First-principles data

r2SCAN+rVV10 run on β-Si3N4(0001) slab capped with 6.0 NH2/nm² and 6.0 NH/nm², etch step (*N)2(*NH)Si(CH3) + HCl(g) → (*N)2(*NH)SiCl + CH4(g) (HCl replacing CH3), 1.50 nm² surface cell finished: highest occupied level of the slab (before the step, relative to vacuum) = -4.31 eV, lowest unoccupied level of the slab (before the step, relative to vacuum) = -0.57 eV, highest occupied level of the slab (after the step, with any gaseous product gone, relative to vacuum) = -4.51 eV, lowest unoccupied level of the slab (after the step, with any gaseous product gone, relative to vacuum) = -0.60 eV